{"formula": "La2Zn3", "sg": "Cmcm", "xc": "r2SCAN", "shear elastic modulus [GPa]": 17.8, "E [GPa]": 47.2, "Poisson's ratio": 0.32, "crystallographic density D_x [g/cc]": 6.46, "bulk modulus [GPa]": 42.0, "universal anisotropic index": 1.2}
{"formula": "MnCoRhGe", "sg": "No. 216", "xc": "r2SCAN", "shear elastic modulus [GPa]": 80.8, "E [GPa]": 213, "Poisson's ratio": 0.32, "crystallographic density D_x [g/cc]": 9.39, "bulk modulus [GPa]": 198, "universal anisotropic index": 0.72}
{"formula": "ScRhAl", "sg": "Pnma", "xc": "r2SCAN", "shear elastic modulus [GPa]": 38.7, "E [GPa]": 106, "Poisson's ratio": 0.36, "crystallographic density D_x [g/cc]": 5.72, "bulk modulus [GPa]": 129, "universal anisotropic index": 0.38}
{"formula": "TiNiGa", "sg": "No. 194", "xc": "r2SCAN", "shear elastic modulus [GPa]": 73.3, "E [GPa]": 190, "Poisson's ratio": 0.30, "crystallographic density D_x [g/cc]": 7.19, "bulk modulus [GPa]": 151, "universal anisotropic index": 0.25}
{"formula": "ScCrMn", "sg": "I212121", "xc": "r2SCAN", "shear elastic modulus [GPa]": 40.0, "E [GPa]": 98.9, "Poisson's ratio": 0.24, "crystallographic density D_x [g/cc]": 4.67, "bulk modulus [GPa]": 61.9, "universal anisotropic index": 0.96}
{"formula": "Sc3NiIn", "sg": "No. 194", "xc": "r2SCAN", "shear elastic modulus [GPa]": 42.6, "E [GPa]": 107, "Poisson's ratio": 0.26, "crystallographic density D_x [g/cc]": 4.82, "bulk modulus [GPa]": 72.8, "universal anisotropic index": 0.29}
{"formula": "CoPS", "sg": "No. 31", "xc": "r2SCAN", "shear elastic modulus [GPa]": 127, "E [GPa]": 300, "Poisson's ratio": 0.18, "crystallographic density D_x [g/cc]": 5.02, "bulk modulus [GPa]": 158, "universal anisotropic index": 0.34, "lab value": "CoPS (pyrite-type derivative): density = 5.08 g/cm³ (298 K, tetragonal, X-ray density)"}
{"formula": "Co2CrGe", "sg": "No. 225", "xc": "r2SCAN", "shear elastic modulus [GPa]": 98.7, "E [GPa]": 258, "Poisson's ratio": 0.31, "crystallographic density D_x [g/cc]": 8.75, "bulk modulus [GPa]": 222, "universal anisotropic index": 1.7}